Computed values

Formula; Space group; System; Method; Remark; Result
tetragonal BaPbHf₂O₆; P4/mmm; -; PBEsol; doubtful; mean electron mass 0.83 m_e
monoclinic ordered InP₀.₂As₀.₈; Cm; -; r2SCAN; -; volume 27.9 Å³/atom
tetragonal AlB₂P₂As; I4̄m2; -; PET-OMAD-S (machine-learned potential); -; energy of formation -0.18 eV/atom
monoclinic In₄Sb₃I₃; P2/m; (001) biaxial strain, ε = -1.5%; r2SCAN; -; theoretical band gap 0.00 eV